Task: estimate the r2SCAN ΔSCF on r2SCAN+rVV10 geometries result for an N atom (bonded to C and N, and to Mo of the surface) of intact adsorbed 1,2,4-triazole on Mo(110) with one threefold-site O atom per two top-layer Mo atoms (2×1 periodicity) (coverage 0.89 × 10¹⁴ cm⁻²) (remark: its lab check passed, but had no case like this).
Answer: core-level N 1s binding energy (from the Fermi level, calibrated to one measured line) 400.30 eV

Q: What does ωB97M-V//ωB97X-D3(BJ) give for gaseous Ge(SiH3) (name: (silyl)germanium)?
A: The Ge 4p share of the extra electron's orbital in the relaxed anion is 92 %, the H 1s share of the extra electron's orbital in the relaxed anion is 5 % and the root-mean-square radius of the extra electron's orbital in the relaxed anion is 2.0 Å.

Q: What does r2SCAN give for an O atom (bonded to 2 In and 1 Ga; to 2 In, 1 Ga and 1 Zn without the defect; 3.30 Å from the defect) at an O vacancy holding one H (charge -1; as H on metal; the missing O was bonded to 2 In and 1 Ga; nearest metals In at 1.6 Å, In at 2.0 Å, In at 2.9 Å, In at 3.5 Å and Ga at 3.5 Å) in low-density amorphous structure of InGaZnO₄ at 5.24 grams per cubic centimetre (remark: not checked against measurements; a learned potential made the glass; metals trap two of the electrons, and in HSE06 such forms are almost never as stable as charge +1; without the cell's charged background, about 0.2 eV higher per unit of positive charge; with the core hole its sign may differ)?
A: The initial-state O 1s binding-energy shift (relative to its element's mean in the defect-free film) is -0.14 eV and the initial-state O 1s binding-energy shift (relative to the same atom without the defect) is 0.12 eV.

Task: estimate the r2SCAN-D4/SMD//B3LYP-D4 result for Si–N bond rupture upon HF attack on the silicon nitride model compound Si(NH₂)₂F-NHSiH₃ in aqueous media (2 additional explicit water molecules, 1 M etchant, associative mechanism) (remark: this method missed its lab check).
Answer: Gibbs energy of the reactant complex relative to the separated reactants (25 °C) 12.0 kJ/mol, Gibbs energy of the first intermediate relative to the separated reactants (adduct, 25 °C) -57.6 kJ/mol, Gibbs energy of the second transition state relative to the separated reactants (Si-O forms and 2 H transfers, 25 °C) -9.7 kJ/mol, Gibbs energy of the second intermediate relative to the separated reactants (adduct, 25 °C) -90.4 kJ/mol, Gibbs energy of the third intermediate relative to the separated reactants (adduct, 25 °C) -46.3 kJ/mol and Gibbs energy of the fourth transition state relative to the separated reactants (H transfer, 25 °C) -47.1 kJ/mol

Q: What does PBE0-D3(BJ)//ωB97X-D3(BJ) give for gaseous Mo(allyl)2 (name: bis(allyl)molybdenum) (remark: not checked against measurements; a ground state's spin is unsure)?
A: The vertical ionization energy is 6.73 eV, the adiabatic ionization energy is 6.23 eV, the vertical electron affinity is 0.24 eV, the adiabatic electron affinity is 0.78 eV and the anion vertical detachment energy is 1.27 eV.

Task: estimate the r2SCAN result for a Zn atom (neighbours O at 1.98, 2.07, 2.08 and 2.15 Å; H at 1.75 Å; nearest metal In at 2.97 Å; 1.75 Å from the defect) at an O vacancy holding two H (charge 0; as two H on metals; the missing O was bonded to 2 In and 1 Ga; nearest metals Ga at 1.8 Å, In at 2.1 Å, Zn at 3.0 Å, In at 3.2 Å and Zn at 3.4 Å) in amorphous mixed oxide of indium, gallium and zinc in the atomic proportions 5:1:6 (remark: not checked against measurements; a learned potential made the glass; includes a lasting rearrangement of the glass; with the core hole its sign may differ).
Answer: initial-state Zn 1s binding-energy shift (relative to its element's mean in the defect-free film) 0.17 eV and initial-state Zn 1s binding-energy shift (relative to the same atom without the defect) -0.06 eV

Q: What does r2SCAN ΔSCF on HSE06 geometries give for a Hf atom (bonded to 7 O at 2.03 to 2.39 Å; 5.1 Å into the amorphous Hf0.5Zr0.5O2 from the SiO2/Hf0.5Zr0.5O2 interface nearest the channel's lower face) in a stack of Hf₀.₅Zr₀.₅O₂/SiO₂/Si(001) (remark: atoms' shifts narrowly missed their lab check; one small model of the interface; a final state kept from drawing electrons into an empty level; the frozen core made Hf's shifts 21% too large in test molecules)?
A: The core-level Hf 4f binding-energy shift (relative to the mean line inside the amorphous Hf0.5Zr0.5O2) is 0.09 eV.

Q: What does r2SCAN ΔSCF on r2SCAN+rVV10 geometries give for a surface O atom (bonded to Ru, and to Si of the adsorbate; 0.8 Å above the adsorbate-free surface's top heavy atom) beside reacted SiH2I2 (split into HISi (on O and Ru), H (on Ru) and I (on Ru)) on (2×2)-O/Ru(0001) (0.25 ML, hcp hollow) (coverage 0.99 × 10¹⁴ cm⁻²) (remark: its lab check passed, but had no case like this; other products may be lower)?
A: The core-level O 1s binding energy (from the Fermi level, calibrated to one measured line) is 529.22 eV.

Task: estimate the LDA result for tetragonal (P42/nmc) HfO₂:Sc with Sc at a cation-site fraction of 18.8% and compensating V_O at an O-site fraction of 4.69% (relaxed lattice parameters and positions (zero stress), one Hf₂₆Sc₆O₆₁ SQS, no configurational averaging) (remark: not checked against measurements; the tetragonal cell is distorted, and is tetragonal only on average; nearer to cubic than to tetragonal).
Answer: mean optical permittivity 5.10

Task: estimate the harmonic transition-state theory on RPBE//rev-vdW-DF2 result for the surface reaction Al(N(CH₃)₂)F₂(ads) → AlF₂(ads) + N(CH₃)₂(ads) on Al-terminated γ-TiAl(110).
Answer: log10 of the forward rate constant in s⁻¹ (200 °C) 3.6, log10 of the forward rate constant in s⁻¹ (300 °C) 5.4, log10 of the forward rate constant in s⁻¹ (400 °C) 6.6, log10 of the backward rate constant in s⁻¹ (300 °C, per site at unit coverages) 9.2 and log10 of the reaction probability per collision from the gas (300 °C) -0.1

Q: What does PBEsol give for tetragonal (P42/nmc) HfO2 with Ca on 3.12% of the cation sites and compensating vacancies on 1.56% of the O sites (clamped to the polar phase's (001) plane at -1% biaxial strain, in its own lowest orientation, one quasi-random Hf31CaO63 cell) (remark: the same calculation in r2SCAN+rVV10 missed its lab check; linear only in small fields; functionals disagree widely)?
A: The mean static permittivity (at fixed strain) is 71.9, the static permittivity normal to the film (at fixed strain, with its fourfold axis in the film's plane) is 107.1, the lowest principal static permittivity (at fixed strain) is 19.7, the middle principal static permittivity (at fixed strain) is 88.6 and the highest principal static permittivity (at fixed strain) is 107.4.

Q: What does HSE06 give for the point defect Nb_Si in diamond cubic Si (spin state with total moment 1 μB for defect charge 0 and 2 μB for defect charge -1) (remark: such energies were too low in their lab check)?
A: The vertical emission energy if radiative (electron capture at charge 0) is 0.46 eV, the vertical photoionization energy (electron release from charge -1) is 0.53 eV, the vertical emission energy if radiative (hole capture at charge -1) is 0.61 eV and the vertical photoionization energy (hole release from charge 0) is 0.68 eV.

Q: What does ωB97M-V//ωB97X-D3(BJ) give for the gas-phase dissociative electron attachment e⁻ + SiMe3(OPh) → SiMe3⁻ + OPh (remark: not checked against measurements)?
A: The thermochemical threshold energy at 0 K is 3.48 eV.

Task: estimate the rev-vdW-DF2 result for Me-amd* + SiH* formation from SiHN(C(CH₃)(NCH₃))(CH₃)* on a (111)-oriented Rh surface (Me-amd: N,N'-dimethylacetamidinate) (remark: this method missed its lab check).
Answer: activation barrier from the adsorbed reactant 0.23 eV

Task: estimate the HSE06+rVV10 on r2SCAN+rVV10 geometries result for one In atom on free-standing pristine graphene (remark: not checked against measurements).
Answer: barrier to pass through the sheet from where it lands 12.29 eV

Task: estimate the r2SCAN result for Ar trapped at a vacancy of Al in Ru-Al compound RuAl in Pm3̄m (remark: not checked against measurements; the small cell strains the interstitial, raising its energy; the lone vacancy reconstructs, with one Ru atom moved from its own site to a site of Al).
Answer: log10 of the vacancies per host atom needed to trap half of the Ar (100 °C) -78.2, log10 of the vacancies per host atom needed to trap half of the Ar (400 °C) -43.2 and log10 of the vacancies per host atom needed to trap half of the Ar (800 °C) -27.0

Q: What does r2SCAN+rVV10 give for tetragonal (P42/nmc) Hf₀.₅Zr₀.₅O₂:B with B at a cation-site fraction of 12.5% and compensating V_O at an O-site fraction of 3.12% (relaxed lattice parameters and positions (zero stress), one Hf₁₄Zr₁₄B₄O₆₂ SQS, no configurational averaging) (remark: the tetragonal cell is distorted, and is tetragonal only on average)?
A: The density is 7.669 g/cm³.

Q: What does ωB97M(2)//PBE0-D3(BJ) give for the gas-phase reaction BMe2(hfac) → BMe2 + hfac (hfac: hexafluoroacetylacetonato) (remark: not checked against measurements)?
A: The bond dissociation enthalpy at 298 K is 556.8 kJ/mol.

Q: What does r2SCAN+rVV10 give for a short-circuited Ti(0001)/wurtzite Al₀.₆₇Sc₀.₃₃N(0001)/Ti(0001) capacitor (thickness: 8 cation planes, alloy ordering: zigzag chains of the minority cation, electrodes: hcp Ti strained to the film, domain state: single) (remark: not checked against measurements; an electrode reconstructed; an interface reacted)?
A: The out-of-plane polarization in the film's middle as a share of the bulk's is 101 %.

Task: estimate the RPA@PBEsol//r2SCAN+rVV10 result for EtSH adsorbed on α-quartz SiO2(0001) with 9.7 geminal silanols per nm² (coverage 0.70 per nm², intact) (remark: the same calculation in CCSD(T)-corrected RPA+rSE missed its lab check).
Answer: adsorption energy (negative if bound) -0.26 eV

Q: What does transition-state theory on r2SCAN+rVV10 give for the reaction acetone → C3H5O* + H* (as an enolate) on amorphous Al₂O₃ surface bearing 7.2 OH groups per nm² (supercell area 1.11 nm², p_gas = 10 Pa) (remark: this method missed its lab check on sticking probabilities; a lower path may exist; includes a surface proton's move; one patch of a glass that a learned potential made; other bonds change too; the slab has a lower form; with estimated vibrations)?
A: The log10 of the prefactor of the reaction from the adsorbed state in s⁻¹ (250 °C) is 12.9 and the log10 of the rate constant of the reaction from the adsorbed state in s⁻¹ (250 °C) is 2.9.

Q: What does HSE06 on r2SCAN geometries give for a Zn atom (bonded to 4 O; 2.96 Å from the defect) at an O vacancy holding one H (charge +1; as H on metal; the missing O was bonded to 1 In and 2 Zn; nearest metals Zn at 1.9 Å, In at 2.1 Å, Zn at 2.4 Å, Zn at 3.0 Å and Zn at 3.0 Å) in amorphous mixed oxide of indium, gallium and zinc in the atomic proportions 1:3:6 (remark: such values missed their lab check; a learned potential made the glass)?
A: The quadrupole coupling C_Q of ⁶⁷Zn is -20.0 MHz.

Q: What does PBEsol ΔSCF on r2SCAN+rVV10 geometries give for a surface Ti atom (bonded to 8 Si, and to Cl of the adsorbate; 0.1 Å above the adsorbate-free surface's top heavy atom; one of 2 alike) beside intact adsorbed ZrCl4 on clean C54-TiSi₂(001) slab (coverage 0.64 × 10¹⁴ cm⁻²) (remark: its lab check passed, but had no case like this; the thin slab distorts; the surface is metastable, as it has a lower form; partly dissociated, with a bond stretched by over 18%; its calibration, in a metal, may not carry over)?
A: The core-level Ti 2p3/2 binding energy (from the Fermi level, calibrated to one measured line) is 454.04 eV.

Q: What does PBE0-D3(BJ)//ωB97X-D3(BJ) give for gaseous ZrCl2(OH) (name: dichloro(hydroxo)zirconium) (remark: not checked against measurements)?
A: The vertical ionization energy is 7.61 eV, the adiabatic ionization energy is 7.35 eV, the vertical electron affinity is 0.75 eV, the adiabatic electron affinity is 0.87 eV and the anion vertical detachment energy is 1.12 eV.

Q: What does HSE06 on r2SCAN+rVV10 geometries give for a free-standing (001) slab of polar orthorhombic (Pca21) Hf₀.₅Zr₀.₅O₂ with 6 cation layers ([001] polar axis, Hf and Zr on alternating atomic planes, coverage per 26 Å² of 1 NH₂⁻ (positive face) and 1 H⁺ (negative face)) (remark: not checked against measurements; sensitive to the arrangement of H)?
A: The vacuum level at the polarization's positive face minus that at its negative face is -1.21 eV.

Task: estimate the RPBE on rescaled PBEsol geometries result for a free-standing 0.73 nm thick (111) film of Co-Al compound CoAl in Pm3̄m (9 atomic layers, Al-terminated on both sides, T = 300 K, transport along [12̄1]) (remark: not checked against measurements).
Answer: ballistic conductance per width (Fermi level shifted by -0.2 eV) 7.92 G₀/nm, ballistic conductance per width (Fermi level shifted by -0.1 eV) 7.78 G₀/nm, ballistic conductance per width (Fermi level shifted by +0.1 eV) 6.26 G₀/nm and ballistic conductance per width (Fermi level shifted by +0.2 eV) 5.83 G₀/nm

Q: What does LAK on r2SCAN geometries give for an In atom (bonded to 6 O; to 5 O without the defect; 2.90 Å from the defect) at interstitial H (charge +1; as a hydroxyl; nearest metals Zn at 2.3 Å, Zn at 2.4 Å, Ga at 2.5 Å, In at 2.9 Å and In at 2.9 Å) in amorphous In-Ga-Zn oxide (In:Ga:Zn = 2:1:3) (remark: such values missed their lab check, which had only other elements; a learned potential made the glass)?
A: The quadrupole coupling C_Q of ¹¹⁵In is -407 MHz.

Task: estimate the RPBE//r2SCAN+rVV10 result for H-covered Al(110) at a coverage of 17.8 H atoms/nm², starting from the clean surface (surface unit cell of 0.90 nm²) (remark: a rebuilt layer, which a real surface needn't reach; r2SCAN+rVV10 missed its lab check on level shifts).
Answer: work function 3.93 eV and change in work function from the unmodified surface -0.10 eV

Task: estimate the r2SCAN+rVV10 result for Rh adatom on free-standing DV-graphene with 4 rim C atoms exchanged for N (adatom at its adsorption site, supercell with 70 sheet atoms).
Answer: work function (on the atom's side) 4.40 eV

Task: estimate the r2SCAN+rVV10 result for Ti(NMe2)4 adsorbed on bare MgO(100) (coverage 0.71 × 10¹⁴ cm⁻², molecular state).
Answer: net Bader charge on the adsorbate -0.23 e and vacuum level shift on adsorption -0.20 eV

Q: What does scalar-relativistic Hartree-Fock give for the lithium–oxygen neutral-atom pair in isolation (lowest electronic state found, head-on collision, vs. center-of-mass energy) (remark: not checked against measurements)?
A: The distance of closest approach (at 1 eV) is 1.178 Å, the distance of closest approach (at 3 eV) is 1.087 Å, the distance of closest approach (at 10 eV) is 0.921 Å, the distance of closest approach (at 30 eV) is 0.689 Å, the distance of closest approach (at 100 eV) is 0.4336 Å and the distance of closest approach (at 300 eV) is 0.2833 Å.

Q: What does r2SCAN give for S substituting for Al at the coincidence interface of Al-terminated θ-CuAl2(001) with Ti(0001) (occupying the Al lattice site 0.6 Å from the boundary plane, 1.08 nm² of interface per impurity atom, 3:15 surface cell coincidence, in-plane misorientation 15°, Ti slab strained by 0.1% and -3.6%) (remark: not checked against measurements; an idealized interface, with no sites tried inside the Ti; the partner has distorted; a lower, rearranged form isn't counted; the host has moments that may be an artifact; the interface was relaxed in a higher electronic state; the solute relaxes over 1 Å off that site)?
A: The segregation energy from a substitutional site in bulk CuAl2 (negative if bound) is -1.24 eV.